First-principles data

SiO2/GaN (polar faces), added F atom (bonded to 1 Si at 1.69 Å and 1 Ga at 2.06 Å with an angle of 120°; 1.0 Å into the amorphous SiO2 from the interface at the Ga face (0001) of GaN) at an O vacancy with added 2 F (charge 0; 0.9 Å into the amorphous SiO2 from the interface at the Ga face (0001) of GaN) in a stack by HSE06 (remark: one small model of the interface) -> net charge on F from ground-state IAO population analysis -0.46 e
amorphous InGa3Zn2O8 with an amorphous HfO2 overlayer, added F atom (bonded to 1 Zn at 2.16 Å and 2 Hf at 2.25 to 2.50 Å; at the interface) at an O vacancy with added 2 F (charge 0; 0.2 Å into the amorphous HfO2 from the interface) in a stack by HSE06 (remark: one small model of the interface; includes a wider rearrangement of the stack; a lower structure may be missing) -> net charge on F from ground-state IAO population analysis -0.63 e